First-principles data

crystal	space group	functional	remark	enthalpy of formation [eV atom⁻¹]
rhombohedral LaAuO	R-3m	SCAN+rVV10	doubtful: it includes the strain energy of another functional's geometry	-2.4
tetragonal Ti3NbFe2	P4/mmm	MACE-MPA-0 (machine-learned potential)	-	-0.3
monoclinic La2Pt8Cu2AlGa3	Pm	DFT-PBEsol	-	-0.7
orthorhombic KAlSTe	I212121	AM05	doubtful: it includes the strain energy of another functional's geometry	-0.9
monoclinic AuSn4Sb2	C2/m	OFR2	doubtful: it includes the strain energy of another functional's geometry	0.0
K2FeRuS6	R3m	DFT-PBEsol	-	-0.6
orthorhombic La2PdCu	Amm2	DFT-r2SCAN	-	-0.5
orthorhombic Hf3Nb3B4	Amm2	DFT-PBEsol	-	-0.6
tetragonal Ni5AsTe2	I4/mmm	rVV10	-	-0.1
Co2AgAl4	R-3m	MACE-MPA-0 (machine-learned potential)	-	-0.2
trigonal Zr2Ni4ZnAl	P-3m1	DFT-r2SCAN	-	-0.5
orthorhombic In5PAs3Sb	Imm2	DFT-HSE06	doubtful: it includes the strain energy of another functional's geometry	-0.3